First-principles data

## β-Si3N4(0001) with surface densities of 6.0 nm⁻² for NH2 and 6.0 nm⁻² for NH, band of the N-H stretch of weakly hydrogen-bonded NH bonded to two Si (one mode per cell) at the reacting site after the step N-H* + MoCl5 → N-MoCl4* + HCl, 1.5 nm² surface cell
PBEsol results
remark: not checked against measurements; other bonds also changed, which the equation doesn't show; the product may have lower forms
IR intensity per cell with the field normal to the surface: 24 km/mol

## α-cristobalite SiO2(101) slab bearing 4.9 single silanols (≡Si-OH) per square nanometer of surface, band of the O-H stretch of weakly hydrogen-bonded OH bonded to Si (the higher in wavenumber of 2 such; one mode per cell) at the reacting site after the step O-Hf(C5H5)(OH)2* + H2O → O-Hf(OH)3* + CpH (earlier: HfCp(NMe2)3 binds at O-H and loses NMe2 as HNMe2, then H2O replaces the grafted group's NMe2 with OH, releasing HNMe2 (twice)), 1.6 nm² surface cell
r²SCAN+rVV10 results
remark: not checked against measurements; the product may have lower forms
IR intensity per cell with the field normal to the surface: 1.1 km/mol

## pristine Mo(110), band of the symmetric W-F stretch of F bonded to Mo and W (mixed with the Mo-F stretch of F bonded to Mo and W; one mode per cell) at the reacting site after the step WF4* → WF3* + F* (earlier: WF6 dissociates at its bond to F, then the fragment gives F to the face), 1.1 nm² surface cell
r²SCAN+rVV10 results
remark: not checked against measurements; the product may have lower forms
IR intensity per cell with the field normal to the surface: 3.0 km/mol

## H-passivated Si(100)-2×1 surface made up of H–Si–Si–H dimers, band of the C-C stretch of CH bonded to two C and Hf (mixed with the bend of CH bonded to two C and Hf; the 2nd highest in wavenumber of 3 such; 5 modes per cell) at the reacting site after the step Si-H* + Hf(MeCp)2Me(OMe) → Si-Hf(MeCp)2(OMe)* + CH4, 1.2 nm² surface cell
PBEsol results
remark: not checked against measurements; the product may have lower forms
IR intensity per cell with the field normal to the surface: 3.9 km/mol

## bare Ru(0001), band of the Si-F stretch of F bonded to Si (the higher in wavenumber of 2 such; one mode per cell) at the reacting site before the step F* + SiF3* → SiF4 (earlier: SiF4 dissociates at its bond to F), 1.0 nm² cell
PBEsol results
remark: not checked against measurements
IR intensity per cell with the field normal to the surface: 76 km/mol

## GaN(10-10) with NH2 and H coadsorbed one per site on all first-layer Ga and N atoms respectively, band of the Ga-N stretch of NH2 bonded to Ga and Hf (mixed with the Ga-N stretch of NH bonded to Ga and Hf; Hf-N stretch of NH bonded to Ga and Hf; one mode per cell) at the reacting site after the step N-H* + HfCl4 → N-HfCl3* + HCl, 1.0 nm² surface cell
r²SCAN+rVV10 results
remark: not checked against measurements; the product may have lower forms
IR intensity per cell with the field normal to the surface: 14 km/mol

## a-InGaZnO4 surface at a coverage of 6.9 OH/nm², band of the Si-H stretch of SiH2 bonded to N and O (the lower in wavenumber of 2 such; one mode per cell) at the reacting site before the step O-H* + O-SiH2(NEt2)* → (O)2SiH2* + HNEt2 (earlier: SiH2(NEt2)2 binds at O-H and loses NEt2 as HNEt2), 1.2 nm² surface cell
rev-vdW-DF2 results
remark: not checked against measurements; one small patch, and a learned potential made the glass
IR intensity per cell with the field normal to the surface: 40 km/mol

## hydroxylated monoclinic HfO2(001) slab carrying 7.6 bridging OH groups per square nanometer, band of the antisymmetric Hf-O stretch of O bonded to two Hf and Mo (mixed with the antisymmetric Mo-O stretch of O bonded to two Hf and Mo; the higher in wavenumber of 2 such; one mode per cell) at the reacting site after the step O-H* + O-MoO2Cl* → (O)2MoO2* + HCl (earlier: MoO2Cl2 binds at O-H and loses Cl as HCl), 1.1 nm² surface cell
PBEsol results
remark: not checked against measurements; the product may have lower forms; rough, from few k-points
IR intensity per cell summed over both in-plane directions: 240 km/mol

## pristine Ir(111), band of the bend of OH bonded to two Ir (2 modes per cell) at the reacting site before the step OH* → O* + H* (earlier: OH is adsorbed alone), 1.0 nm² surface cell
r²SCAN+rVV10 results
remark: not checked against measurements
IR intensity per cell with the field normal to the surface: 60 km/mol

## AlN(10-10) with OH and H coadsorbed one per site on all first-layer Al and N atoms respectively, band of the symmetric N-C stretch of CH3 bonded to N (mixed with the rock of CH3 bonded to N; 3 modes per cell) at the reacting site after the step O-H* + Hf(NMe2)4 → O-Hf(NMe2)3* + HNMe2, 0.9 nm² surface cell
rev-vdW-DF2 results
remark: not checked against measurements; the product may have lower forms
IR intensity per cell with the field normal to the surface: 25 km/mol

## pristine Ge(001)(2×1), band of the symmetric Ge-H stretch of GeH3 bonded to Ge (one mode per cell) at the reacting site after the step GeH4(g) → GeH3* + H* (at the two atoms of one dimer (bare Ge and bare Ge)), 2.6 nm² surface cell
r²SCAN+rVV10 results
remark: not checked against measurements; the product may have lower forms
IR intensity per cell with the field normal to the surface: 32 km/mol

## pristine Rh(111), band of the antisymmetric deformation of CH3 bonded to Al and Rh (the lower in wavenumber of 2 such; one mode per cell) at the reacting site before the step Cl* + AlMe2* → AlMe2Cl (earlier: AlMe2Cl monomer dissociates at its bond to Cl), 1.0 nm² surface cell
r²SCAN+rVV10 results
remark: not checked against measurements
IR intensity per cell with the field normal to the surface: 0.0 km/mol